DFT results

Compound	Space group	Functional	Remark	Elongation of the equilibrium morphology	Flatness of the equilibrium crystal shape	Area fraction of the dominant facet family in the Wulff shape [%]	Weighted surface energy γ̄ (Wulff shape) [J m⁻²]	Formation energy ΔE_f for a 5 nm crystallite [eV/atom]	Sphericity of the Wulff shape
hexagonal Sc3Mg2Pt3	No. 193	DFT (r2SCAN)	-	1	1.17	34	1.29	-0.854	0.96
NaIn2Ga	Pnma	r2SCAN+rVV10	-	1.06	1.03	28	0.58	-0.057	0.95
monoclinic Bi2SbSe4	No. 12	r2SCAN+rVV10	with most of the surface rearranged	1.15	1.31	39	0.20	-0.200	0.85
Ba3AlO5	I4/mcm	DFT (r2SCAN)	-	1.15	1	53	0.68	-2.750	0.94